Simulation summary

We ran rev-vdW-DF2 on the surface reaction H<sub>2</sub>* + I* → HI* + H* on the Mo(110) surface (remark: not checked against measurements) and found that its ΔE of reaction with adsorbates at infinite separation is 1.43 eV.